{"formula": "otherwise clean GaAs(111)A-2x2", "case": "reaction C2H5* + H* → C2H6(g) (recombinative desorption) at two bonded surface atoms (Ga-C2H5 and As-H), in-plane supercell area 1.66 nm²", "xc": "ωB97M-V//r²SCAN+rVV10", "remark": "r2SCAN+rVV10 missed its lab check on barriers; a higher saddle may lie on the way", "activation barrier [eV]": 1.69, "reverse barrier (from the adsorbed products) [eV]": 2.34}
{"formula": "theta-Al2O3", "case": "Si-vacancy pair (Si_Al–V_Al), charge -2, C2h symmetry, atom: the defect's Si, with 6 O as neighbours", "xc": "r²SCAN", "on-site force constant (stiffest axis, with all other atoms held) [eV/Å²]": 42.9, "on-site force constant (middle axis, with all other atoms held) [eV/Å²]": 24.6, "on-site force constant (softest axis, with all other atoms held) [eV/Å²]": 18.4}
{"formula": "N migration toward the interior of NiSi at its Ni/Si-terminated (010) facet", "case": "in the b < a < c setting, the least strongly adsorbed atom of 10.4 N atoms/nm² (6 atoms/cell), the others still on the surface, from the most stable adsorbed site to the most stable site in the top 2.15 Å", "xc": "rev-vdW-DF2", "remark": "not checked against measurements; a lower route may have been missed; the saddle leads to a state with a displaced host atom", "overall barrier (without zero-point energy) [eV]": 1.47, "zero-point correction to the barrier [eV]": -0.02, "rate prefactor (300 °C) [s⁻¹]": 7.6e+12}
{"formula": "YAl3N4", "sg": "Cm, #8", "case": "interstitial Ar, ordered phase of the alloy", "xc": "r²SCAN", "remark": "this charge state isn't settled", "distance from the Ar atom to its nearest neighbour, N (charge 0) [Å]": 2.50}
{"formula": "solid Pr(C5H4SiMe3)3 (C5H4SiMe3 has SMILES C[Si](C)(C)c1cc[cH-]c1)", "case": "molecular crystal, space group Pbca, Z = 8", "xc": "rev-vdW-DF2", "remark": "this method missed its lab check on differences between like compounds; this functional's sublimation energies depend on the pseudopotentials", "static sublimation energy (no vibrations) [kJ/mol]": 152.2, "sublimation enthalpy at 298 K (estimated as the static energy minus 2RT) [kJ/mol]": 147.2, "energy to separate the crystal into unrelaxed molecules [kJ/mol]": 165.4, "energy change of a free molecule on relaxing from its shape in the crystal [kJ/mol]": -13.3}
{"formula": "unsupported (001) nanosheet comprising 6 cationic layers of t-ZrO2 (P42/nmc)", "case": "Miller indices referred to a 3.6 × 3.6 × 5.2 Å cell, NH substituted for O, 2 per 26 Å² surface cell on each side", "xc": "r²SCAN on r²SCAN+rVV10 geometries", "remark": "not checked against measurements; the bare film is only metastable", "energy change from the bare film (per O replaced by NH, taking up NH3 and giving off H2O, negative if favorable) [eV]": 1.191}
{"formula": "wurtzite ZnO", "sg": "P63mc", "case": "Au on Zn's site, net spin 1 μB at charge 0 and 0 μB at charge -1", "xc": "HSE06 + one-dimensional multiphonon theory", "remark": "from an extrapolated curve; other routes probably dominate; depends on where the coupling is taken; such values missed their lab check badly, and real capture can be far faster", "direct multiphonon capture cross-section at 300 K (hole capture at charge -1) [cm²]": 2.9e-16, "direct multiphonon capture cross-section at 150 K (hole capture at charge -1) [cm²]": 1.2e-16, "direct multiphonon capture cross-section at 450 K (hole capture at charge -1) [cm²]": 7.6e-16, "direct multiphonon capture coefficient at 300 K (hole capture at charge -1) [cm³/s]": 2.6e-09, "activation energy of the capture cross-section near 300 K (hole capture at charge -1) [eV]": 0.05}
{"formula": "Cu(111) (clean surface)", "case": "C atom (in C5H4; bonded to H and 2 C, and to Cu of the surface; one of 4 alike) of the adsorbed product of the step C5H5* → C5H4* + H* (earlier: Cp is adsorbed alone), at a coverage of 1.14/nm²", "xc": "RPBE ΔSCF on r²SCAN+rVV10 geometries", "remark": "not checked against measurements; the product may have lower forms", "core-level C 1s binding-energy shift (relative to C bonded to H and 2 C in gaseous CpH, C-C 1.35 to 1.46 Å, after adding the adsorbate-free surface's work function) [eV]": -2.01}
{"formula": "Fe4 cluster adsorbed on clean NiAl(110)", "case": "lowest-energy structure found, unreacted with the surface", "xc": "RPBE", "remark": "the same calculation in r2SCAN+rVV10 missed its lab check", "binding energy per atom against isolated adatoms (positive if bound) [eV]": 0.39, "energy to detach one atom as an isolated adatom [eV]": 0.54, "energy per atom relative to the bulk metal [eV]": 1.00, "binding energy per atom against free atoms (positive if bound) [eV]": 3.27, "energy to split into adsorbed clusters of 2 and 2 atoms [eV]": 1.32}
{"formula": "ZnO:V (P63mc, [V] = 2.6×10²¹ cm⁻³, 6.25% of Zn sites)", "case": "neutral dopants in a periodic supercell, undoped r2SCAN lattice parameters, without SOC", "xc": "TASK on r²SCAN geometries", "remark": "the same calculation in HSE06 missed its lab check; dopant states pin the Fermi level, so the carrier count is an estimate", "computed change in the band gap on doping (between the host-like band edges) [eV]": 0.011}
{"formula": "a-In-Zn-O (cation ratio In:Zn = 5:1)", "case": "In atom (bonded to 6 O; 3.91 Å from the defect) at an O vacancy with one H 3.4 Å away (charge -1; as H on metal; the missing O was bonded to 3 In and 1 Zn; the metals nearest to the vacant site are In at 1.7 Å, In at 2.0 Å, In at 2.4 Å, In at 2.5 Å and Zn at 3.7 Å)", "xc": "HSE06 on r²SCAN geometries", "remark": "such values missed their lab check, which had only other elements; a learned potential made the glass; the structure isn't a minimum in HSE06; it may ionize in a larger cell; metals trap two of the electrons, and in HSE06 such forms are almost never as stable as charge +1", "quadrupole coupling C_Q of ¹¹⁵In [MHz]": 349}
{"formula": "gas-phase protonolysis MoO2I2 + (CH3)2NNH2 → MoO2(CH3N(CH3)NH)I + HI", "xc": "CCSD(T)//ωB97X-D3(BJ)", "remark": "the same calculation in ωB97M-V missed its lab check on transition metals' reaction enthalpies", "reaction enthalpy at 298 K [kJ/mol]": -8.8}
{"formula": "polar orthorhombic ZrO2 (space group 29) with cation-site Er at 6.25% and compensating O vacancies on 1.56% of the O sublattice", "case": "film constrained in plane to the (111) net of the polar phase, biaxially strained by 0%, own lowest-energy orientation, alloy modeled by one Zr30Er2O63 SQS", "xc": "HSE06 on r²SCAN+rVV10 geometries", "remark": "not checked against measurements", "energy relative to the polar Pca21 film [meV per formula unit]": 0.0}
{"formula": "α-cristobalite SiO2(101) with 4.9 single silanols per nm²", "case": "S atom (in a molecule with no bond to the surface; bonded to 2 C; accepting an H bond from O) of intact adsorbed Et2S, coverage 0.61 per nm²", "xc": "PBEsol ΔSCF on r²SCAN+rVV10 geometries", "remark": "not checked against measurements", "core-level S 2p3/2 binding-energy shift (relative to S bonded to 2 C in gaseous Et2S) [eV]": 0.04}
{"formula": "a-Ga-Zn-O (cation ratio Ga:Zn = 5:1)", "case": "Ga atom (bonded to 4 O; 2.50 Å from the defect) at an O vacancy holding two H (charge 0; as two H on metals; the missing O was bonded to 3 Ga; nearest metals Ga at 1.7 Å, Ga at 1.9 Å, Ga at 2.0 Å, Ga at 3.2 Å and Zn at 3.2 Å)", "xc": "r²SCAN", "remark": "such values missed their lab check; a learned potential made the glass; includes a lasting rearrangement of the glass", "quadrupole coupling C_Q of ⁷¹Ga [MHz]": 16.4, "field-gradient asymmetry η": 0.86}
{"formula": "a-In-Ga-O (cation ratio In:Ga = 1:5)", "case": "O atom (bonded to 3 Ga at 1.85 to 1.92 Å), defect-free quenched configuration #7", "xc": "LAK on r²SCAN geometries", "remark": "such values missed their lab check; a learned potential made the glass", "quadrupole coupling C_Q of ¹⁷O [MHz]": 6.46}
{"formula": "SnO2 in the amorphous state", "case": "reaction Sn-O + NH3 → Sn-NH2 + H-O of one molecule with one Sn-O bond, initial state with the molecule next to one 2.01 Å bond chosen for a low-lying saddle point, target Sn bound to 6 O, departing O bound to 3 Sn at 132° and 138° from the bond", "xc": "r²SCAN+rVV10", "remark": "a learned potential made the glass; other bonds change too", "Bader charge of the attacked Sn [e]": 2.56, "Bader charge of the leaving O [e]": -1.25, "Bader charge of the molecule's N [e]": -1.35, "Bader charge of the transferred H [e]": 0.48}
{"formula": "atomic F on the Al-terminated γ-TiAl(110) surface", "case": "indices of the four-atom cell, the most weakly bound atom of an adsorbed layer of 10.2 F atoms/nm² (7 per cell), with the others left on the surface, most stable site", "xc": "rev-vdW-DF2", "height of F above the clean surface's top atoms [Å]": 1.61, "distance from F to the nearest Al [Å]": 1.82, "distance from F to the nearest other F of the layer [Å]": 2.75, "Bader charge of F [e]": -0.94}
{"formula": "bare Si(100) in the p(2×2) buckled-dimer reconstruction", "case": "C atom (bonded to H, N and 2 C; one of 2 alike) of intact adsorbed SiH3(NiPr2), at a coverage of 0.85/nm²", "xc": "PBEsol ΔSCF on r²SCAN+rVV10 geometries", "remark": "not checked against measurements; at best metastable, as a reacted form is lower", "core-level C 1s binding-energy shift (relative to C bonded to H, N and 2 C in gaseous SiH3(NiPr2)) [eV]": -0.28}
{"formula": "the aqueous equilibrium [Y(C2H5O7P2)(H2O)6] ⇌ [Y(C2H4O7P2)(H2O)4]⁻ + 2 H2O + H⁺", "case": "ligand, in any protonation state: 1-hydroxyethane-1,1-diphosphonate", "xc": "LC-ωPBE-D3(BJ)/SMD//B3LYP-D4 with no outer waters and a literature proton hydration energy", "remark": "the same calculation in ωB97M-V/SMD missed its lab check; the method's mean absolute error on like measurements is 4.1 log units", "pKa at 25 °C": 6.8}
{"formula": "Si3N4 on polar-face Al0.25Ga0.75N", "case": "N vacancy (charge -1; 1.2 Å into the amorphous Si3N4 from the interface at the metal face (0001) of Al0.25Ga0.75N; nearest its centre are Si at 1.1 Å, Ga at 1.8 Å and Si at 1.9 Å) in a stack", "xc": "PBEsol on HSE06 geometries", "remark": "atoms' shifts narrowly missed their lab check; one small model of the interface", "initial-state N 1s binding-energy shift caused by the defect (one atom 2.9 Å from the defect's centre, the higher in value of 2 sorts there) [eV]": -0.19, "initial-state N 1s binding-energy shift caused by the defect (one atom 3.0 Å from the defect's centre, the lower in value of 2 sorts there) [eV]": -0.51, "initial-state N 1s binding-energy shift caused by the defect (one atom 3.0 Å from the defect's centre, the higher in value of 2 sorts there) [eV]": -0.16, "initial-state N 1s binding-energy shift caused by the defect (one atom 3.1 Å from the defect's centre) [eV]": -0.25, "initial-state N 1s binding-energy shift caused by the defect (one atom 3.2 Å from the defect's centre) [eV]": -0.40, "initial-state Si 2p binding-energy shift caused by the defect (one atom 3.3 Å from the defect's centre) [eV]": -0.23}
{"formula": "Bi-doped Σ3 (112)[1-10] symmetric tilt grain boundary in bcc Mo", "case": "solute on the Mo site 1.4 Å away from the interface plane, boundary area of 0.73 nm² per solute atom", "xc": "r²SCAN", "remark": "this method missed its lab check", "segregation energy from a substitutional site in bulk Mo (negative if bound) [eV]": -0.46}
{"formula": "gas-phase ion-pair formation e⁻ + Rh(NMe2)3 → Rh(NMe2)2⁻ + NMe2⁺ (rearranged) + e⁻", "xc": "B2GP-PLYP-D3(BJ)//ωB97X-D3(BJ)", "remark": "not checked against measurements; a ground state's spin is unsure", "thermochemical threshold energy at 0 K [eV]": 7.61}
{"formula": "H adsorbed on clean NbN(100), coverage 5.2 nm⁻²", "case": "0.78 nm² slab cell", "xc": "r²SCAN+rVV10", "remark": "a rebuilt layer, which a real surface needn't reach; from a provisional projection", "mean ICOHP of the intact back bonds to Nb before the modification (surface N bonded to 2 H of the added atoms) [eV]": -3.66, "mean ICOHP of the intact back bonds to Nb after the modification (surface N bonded to 2 H of the added atoms) [eV]": -3.45}
{"formula": "amorphous Si2N2O surface bearing 1.7 NH2, 3.4 OH and 3.4 NH nm⁻²", "case": "Cl atom (bonded to Hf; one of 4 alike) of intact adsorbed HfCl4, at a coverage of 0.85/nm²", "xc": "HSE06 ΔSCF on r²SCAN+rVV10 geometries", "remark": "not checked against measurements; one small patch, and a learned potential made the glass; the surface is metastable, as it has a lower form", "core-level Cl 2p3/2 binding-energy shift (relative to Cl bonded to Hf in gaseous HfCl4) [eV]": -2.51}
{"formula": "amorphous In2O3", "case": "In atom (bonded to 5 O; 2.74 Å from the defect) at interstitial H (charge -1; as a hydroxyl; nearest metals In at 2.3 Å, In at 2.7 Å, In at 2.7 Å, In at 2.8 Å and In at 3.1 Å)", "xc": "LAK on r²SCAN geometries", "remark": "such values missed their lab check, which had only other elements; a learned potential made the glass; it may ionize in a larger cell; metals trap two of the electrons, and in HSE06 such forms are almost never as stable as charge +1; includes a lasting rearrangement of the glass", "quadrupole coupling C_Q of ¹¹⁵In [MHz]": 169}
{"formula": "amorphous HfO2 with one added Au atom", "case": "q = +1, cell-to-cell mean", "xc": "HSE06 on r²SCAN geometries", "remark": "not checked against measurements; a learned potential made the glass; may be too low, as a lower state was found; a lower path may be missing", "barrier to migrate 10 Å from its lowest site [eV]": 3.04}
{"formula": "Zn-on-Hf substitutional defect near the amorphous HfO2/amorphous InGaZnO4 heterointerface", "case": "site in the amorphous HfO2 film, 1.3 Å off interface 2, CN = 6 (O)", "xc": "HSE06", "remark": "one site in one model", "net spin moment (charge state +1) [μB]": 1, "length of the Zn atom's shortest bond, to O (charge state +1) [Å]": 1.975, "intrinsic atomic orbital (IAO) charge of the Zn atom (charge state +1) [e]": 1.51, "largest Hirshfeld spin of one atom, on O (charge state +1) [μB]": 0.56}
{"formula": "wurtzite GaN", "sg": "P63mc", "case": "Sn on Ga's site next to a vacancy of N, charge +1, spin 1/2, about C1 symmetry, nucleus: Ga with 4 N at 1.93 to 1.95 Å, 6.51 Å from the atom with the most spin", "xc": "r²SCAN on HSE06 geometries", "quadrupole coupling eQVzz/h of ⁶⁹Ga [MHz]": -5.17, "net spin on the atom (in its Voronoi cell) [electrons]": 0.007}
{"formula": "wurtzite BeO", "case": "substitutional Na impurity at the Be site, best-case growth conditions for incorporation, μ_Na = -1.66 eV and μ_Be = -4.85 eV with the elemental standard states as zero", "xc": "r²SCAN with HSE06 band edges", "remark": "not converged with the cell's size; not checked against measurements", "formation energy with Fermi level at valence band top (charge -1) [eV]": 5.44, "formation energy with Fermi level in mid gap [eV]": 0.66}
{"formula": "regular Hf atom (as a self-trapping site) near the interface of HfO2/SiO2 on Si(110)", "case": "second SiO2/HfO2 interface (3), 0.5 Å into the amorphous SiO2, at a site bonded to 5 O", "xc": "HSE06", "remark": "one site in one model; shallow levels aren't counted", "stable charge across the gap of Si [e]": 0.00}
{"formula": "a-Ga-Zn-O (cation ratio Ga:Zn = 2:1)", "case": "metal atom (of those within 4 Å) whose 1s level changes most at interstitial H (charge +1)", "xc": "LAK ΔSCF on r²SCAN geometries", "remark": "not checked against measurements; a learned potential made the glass; without the cell's charged background, about 0.2 eV higher per unit of positive charge; some sites include a lasting rearrangement of the glass", "core-level Zn 2p binding-energy shift (relative to its element's mean in the defect-free film, lowest of 13 sites where that is Zn) [eV]": -0.31, "core-level Zn 2p binding-energy shift (relative to its element's mean in the defect-free film, highest of 13 sites where that is Zn) [eV]": 0.84}